## copper gallium oxide (CuGaO<sub>2</sub>) (space group Cmc2<sub>1</sub>), pressure: 7.5 GPa
DFT-PBEsol results
lattice constant a: 3.095 Å
lattice constant b: 5.853 Å
lattice constant c: 9.522 Å
density: 6.364 g/cm³
mean distance to the nearest neighbour: 1.856 Å
shortest distance from O to its first shell of neighbours: 1.818 Å
measured: CuGaO2 (R-3m) at ambient pressure: density 6.034 g/cm³ (X-ray)